Calculated properties

compound, space group, system, method, net spin moment of the cell [μB]
MgZnSi2O6, R3, "Ga substituting for Zn, 1 in 4", GGA-PBEsol, 0.924